Calculated properties

MACE-MPA-0 (machine-learned potential) run on VNi5 (P4/mmm) finished: softest optical mode frequency at q = 0 (negative if unstable) = 102.5 cm⁻¹
PET-OMat-S (machine-learned potential) run on rock-salt titanium monocarbide (Fm-3m), +1% uniaxial strain along [110] finished: softest optical mode frequency at q = 0 (negative if unstable) = 454.5 cm⁻¹
r²SCAN run on GaV2C MAX phase, +1.5% biaxial strain in the (0001) plane finished: softest optical mode frequency at q = 0 (negative if unstable) = 99.68 cm⁻¹
r²SCAN run on Al2TiSi (I4/mmm), on the lattice of ZrAl2Si finished: softest optical mode frequency at q = 0 (negative if unstable) = 148.2 cm⁻¹, ab-plane electron-phonon resistivity at 300 K = 49.63 μΩ·cm, phonon-limited resistivity along the c axis at 300 K = 36.54 μΩ·cm, total EPC strength λ = 0.564, electron mean free path at 300 K = 3.761 nm
HSE run on MnLaGe (P4/nmm) (remark: doubtful) finished: softest optical mode frequency at q = 0 (negative if unstable) = 94.11 cm⁻¹
GGA-PBEsol run on SnHgAgCuS4 (I-4), +2.25% biaxial strain in the (001) plane finished: softest optical mode frequency at q = 0 (negative if unstable) = 34.02 cm⁻¹
MACE-MPA-0 (machine-learned potential) run on InTlNa2Br4 (P2/m), +3% uniaxial strain along [100] finished: softest optical mode frequency at q = 0 (negative if unstable) = 29.07 cm⁻¹
PET-OMat-S (machine-learned potential) run on NdKSe2 (R-3m) finished: softest optical mode frequency at q = 0 (negative if unstable) = 86.04 cm⁻¹
r²SCAN+D3(BJ)-ATM run on IrCsTe2 (R-3m), +2.25% uniaxial strain along [0001], other dimensions held finished: softest optical mode frequency at q = 0 (negative if unstable) = 47.29 cm⁻¹
SevenNet-l3i5 (machine-learned potential) run on MgLa2HfO6 (R-3) finished: softest optical mode frequency at q = 0 (negative if unstable) = -40.63 cm⁻¹
CHGNet 0.3.0 (machine-learned potential) run on cobalt orthovanadate (P-1) finished: softest optical mode frequency at q = 0 (negative if unstable) = 47.57 cm⁻¹
MACE-MPA-0 (machine-learned potential) run on VTi2Si2 (P4/mbm), -1% uniaxial strain along [110] finished: softest optical mode frequency at q = 0 (negative if unstable) = 120.5 cm⁻¹
GGA-PBEsol run on Cu3PS4 (Pmn21), -1.6% biaxial strain in the (001) plane finished: softest optical mode frequency at q = 0 (negative if unstable) = 64.37 cm⁻¹
GGA-PBEsol run on AgCuB2S2Se2 (C2), -0.8% biaxial strain in the (010) plane finished: softest optical mode frequency at q = 0 (negative if unstable) = 38.68 cm⁻¹, mean electronic dielectric constant ε∞ = 9.296, zero-frequency electronic refractive index (directional average) = 3.049
GFN1-xTB (tight binding) run on 3R-MoS2 (R3m) (remark: doubtful: it relaxed to a cell whose proportions differ from the given one's by over 8%) finished: softest optical mode frequency at q = 0 (negative if unstable) = 239.9 cm⁻¹
GGA-PBEsol run on RuPtO4 (Cmmm), at 6 GPa finished: softest optical mode frequency at q = 0 (negative if unstable) = 66.68 cm⁻¹
HSE run on HfBaAs2 (R-3m) finished: softest optical mode frequency at q = 0 (negative if unstable) = 79.53 cm⁻¹
PET-OMat-S (machine-learned potential) run on ScGe2 (Cmcm), +1% biaxial strain in the (001) plane finished: softest optical mode frequency at q = 0 (negative if unstable) = 84.35 cm⁻¹
r²SCAN run on SnBi2O5 (Cmc21) finished: softest optical mode frequency at q = 0 (negative if unstable) = 59.44 cm⁻¹
r²SCAN run on H4NF-III, +1.5% shear strain between [110] and [001] finished: softest optical mode frequency at q = 0 (negative if unstable) = 231.9 cm⁻¹
AM05 run on wurtzite Si0.5Ge0.5 (P63mc) finished: softest optical mode frequency at q = 0 (negative if unstable) = 68.54 cm⁻¹
r²SCAN run on Cu2MgSiSe3Te (Cm) finished: softest optical mode frequency at q = 0 (negative if unstable) = 56.90 cm⁻¹
rVV10 run on C15 ZrCr2 (Fd-3m) finished: softest optical mode frequency at q = 0 (negative if unstable) = 183.3 cm⁻¹
GGA-PBEsol run on Hf2PbSiO8 (Cmm2) finished: softest optical mode frequency at q = 0 (negative if unstable) = 55.57 cm⁻¹